DFT results

OsAl (space group Pm-3m, No. 221), free-standing 0.83 nm diameter [100] nanowire, 12 atoms per repeat, as Al6Os6 by r2SCAN meta-GGA (remark: not checked against measurements; magnetic here, unlike the bulk, perhaps spuriously) => excess energy over the bulk crystal (0 K) 1.189 eV/atom, excess energy per nominal surface area (0 K) 2.93 J/m²
ScAl (space group Pm-3m, No. 221), free-standing 1.32 nm diameter [100] nanowire, 24 atoms per repeat, as Al12Sc12 by PBEsol on rescaled r2SCAN geometries (remark: not checked against measurements) => excess energy over the bulk crystal (0 K) 0.584 eV/atom, excess energy per nominal surface area (0 K) 1.63 J/m²